First-principles data

According to DFT-r2SCAN, Ca6LiMg4S12Sc in C2, monoclinic has a clamped-ion permittivity ε∞ computed with the r2SCAN functional of 5.03. At the DFT-r2SCAN level, IrLa3O6 in R-3, rhombohedral shows a clamped-ion permittivity ε∞ computed with the r2SCAN functional of 5.07.